{"formula": "rocksalt MgO/ZnO (111) superlattice", "case": "alternating 3 and 1 cation layers, zero stress, space group R-3m, pseudocubic axes with a ≤ b ≤ c", "xc": "PBEsol on r2SCAN+rVV10 geometries", "remark": "not checked against measurements", "mean Born dynamical charge of oxygen in the a direction [e]": -2.06, "mean Born effective charge Z*_bb of O [e]": -2.06, "site-averaged BEC of O along c [e]": -2.06}
{"formula": "amorphous HfO2 with 6.7 OH per nm²", "case": "band of the O-H stretch of weakly hydrogen-bonded OH bonded to two Hf (the higher in wavenumber of 2 such; one mode per cell) at the reacting site before the step O-HfCl3* + H2O → O-HfCl2(OH)* + HCl (earlier: HfCl4 binds at O-H and loses Cl as HCl), 1.2 nm² cell", "xc": "rev-vdW-DF2", "remark": "one small patch, and a learned potential made the glass", "average length of the stretching bonds [Å]": 0.976}
{"formula": "low-cristobalite SiO2 (101) facet terminated by single silanols at 4.9/nm²", "case": "Zr atom (in a molecule with no bond to the surface; bonded to 4 N) of intact adsorbed Zr(NMe2)4, at a coverage of 0.61/nm²", "xc": "PBEsol ΔSCF on r2SCAN+rVV10 geometries", "remark": "not checked against measurements; at best metastable, as a reacted form is lower; less sure for a transition metal in a compound", "Zr 3d5/2 BE shift from Zr bonded to 4 N in gaseous Zr(NMe2)4 [eV]": 0.78}
{"formula": "monoclinic ZrO2", "sg": "P21/c", "case": "Nb on Zr's site next to Y on Zr's site, charge -1, spin 1/2, about C1 symmetry, nucleus: O with 1 Nb at 2.02 Å and 2 Zr at 2.09 to 2.14 Å, 2.02 Å from the atom with the most spin", "xc": "HSE", "¹⁷O isotropic hyperfine coupling constant [MHz]": 3.67, "uniaxial hyperfine constant b of the oxygen-17 nucleus (A∥ = a + 2b) [MHz]": -3.57, "¹⁷O quadrupole coupling constant [MHz]": -1.58, "quadrupole asymmetry parameter": 0.87, "Voronoi spin population of the atom [electrons]": 0.029, "spin-up minus spin-down p occupation in the atom's PAW sphere [electrons]": 0.002}
{"formula": "Nb3Al", "sg": "Pm-3n", "case": "free-standing 1.09 nm thick (111) film, 15 atomic layers, both faces Al-terminated", "xc": "PBEsol + non-self-consistent spin-orbit coupling on rescaled r2SCAN geometries", "g(E_F), electronic density of states per atom at the Fermi level [states/(eV atom)]": 0.902}
{"formula": "Si(100)-(2×1), with one H on each dimer atom, then modified (H replaced by I: 1.7 per nm²)", "case": "recoil ejection of SiI from the surface, kick along the outward normal to the group SiI as a whole, which has 3 Si-Si bonds to the surface and whose Si lies 2.28 Å below the highest atom, 1.18 nm² cell at 0 K, one trajectory after a recoil of 31.24 eV, the departing fragment being the kicked atoms with any ligands that hung on them, less any that have broken away", "xc": "r2SCAN molecular dynamics", "maximum decelerating force on the outgoing fragment [eV/Å]": 4.56, "Δz at F_max for the departing fragment [Å]": 1.23}
{"formula": "cluster of 6 manganese atoms on the ruthenium (0001) surface with a quarter monolayer of oxygen ordered (2×2) in hcp hollow sites", "xc": "r2SCAN+rVV10", "remark": "the slab's magnetism may be an artefact; this method missed its lab check; reactions weren't searched for, so a lower one may exist", "relative energy of the surface-bond-cleaving geometry versus the lowest-lying intact geometry [eV]": -5.49}
{"formula": "bare buckled-dimer Ge(100)-p(2×2) surface", "case": "band of the umbrella of CH3 bonded to C (mixed with the wag of CH2 bonded to C and N; 4 modes per cell) at the reacting site after the step Hf(NEtMe)4 → Hf(NEtMe)3* + NEtMe*, 1.3 nm² supercell", "xc": "rev-vdW-DF2", "remark": "not checked against measurements; the product may have lower forms", "infrared band strength per cell for out-of-plane polarisation [km/mol]": 1.5}
{"formula": "Pca2₁ Hf0.75Zr0.25O2 with 6.25% Ti on the cation sites", "case": "σ = 0, Hf23Zr7Ti2O64 SQS (one configuration), lowest path found for P reversal of 32 f.u., no constraint on the path", "xc": "HSE06 on r2SCAN+rVV10 geometries", "computed VBM–CBM gap (at the transition state) [eV]": 4.76}
{"formula": "wurtzite AlN", "sg": "P6_3mc, hexagonal", "case": "B_Al–H_i, charge 0, spin 1/2, about Cs symmetry, nucleus: B with 3 N at 1.60 Å and 2 Al at 2.45 to 2.46 Å, part of the defect and with the most spin", "xc": "r2SCAN on HSE06 geometries", "remark": "this charge is never the stable one; in a test radical the isotropic part was over 25% off the all-electron value", "¹¹B Fermi contact term A_iso [MHz]": 159, "axial part b of the boron-11 hyperfine tensor (where A∥ = a + 2b) [MHz]": 37.5}
{"formula": "clean α-Al2O3(0001)", "case": "C atom (in C5HF6O2; bonded to 3 F and C; one of 2 alike) of reacted hexafluoroacetylacetone (enol) (split into C5HF6O2 (on Al) and H (on O)), at a coverage of 0.73/nm²", "xc": "PBEsol ΔSCF on r2SCAN+rVV10 geometries", "remark": "not checked against measurements; other products may be lower; less sure, as electrons probably drifted into a level that the hole pulls down", "ΔBE(C 1s) relative to the C bonded to 3 F and C in gaseous hfacH, average of 2 such atoms [eV]": -0.92}